crystal	symmetry	method	theoretical band gap [eV]
Cu5GaO4	R-3m	r2SCAN	0.2
Sc3Au intermetallic	Pnma	r2SCAN	0.0
tantalum gallium carbide TaGaC	P3m1	r2SCAN	0.0
lanthanum manganese phosphide LaMn2P2	I4/mmm	r2SCAN	0.0